Computed values

We ran PBEsol on HSE06 geometries on the zinc–magnesium complex (ZnGa–MgGa) in gallium nitride (GaN) (charge 0, spin 1, about Cs symmetry, nucleus: Ga with 4 N at 1.92 to 1.95 Å, 1.92 Å from the atom with the most spin, mean of 2 alike) (remark: probably depends on the cell's size; not a gapped ground state in this method) and found that its quadrupole coupling eQVzz/h of ⁶⁹Ga is 5.30 MHz and its net spin on the atom (in its Voronoi cell) is 0.000 electrons.

When the tin–lithium complex (SnGa–LiGa) in beta-Ga₂O₃ (charge 0, spin 1/2, on the Ga site with 6 O at a mean 2.00 Å and the Ga site with 6 O at a mean 2.00 Å, about C1 symmetry, nucleus: Ga with 4 O at 1.81 to 1.90 Å, 1.9 Å from the atom with the most spin) is calculated with DFT-HSE06, the quadrupole coupling eQVzz/h of ⁶⁹Ga is 23.9 MHz, the field-gradient asymmetry η is 0.47, the net spin on the atom (in its Voronoi cell) is -0.005 electrons, the net s spin on the atom (in its PAW sphere) is -0.005 electrons, the net p spin on the atom (in its PAW sphere) is -0.010 electrons and the net d spin on the atom (in its PAW sphere) is 0.006 electrons.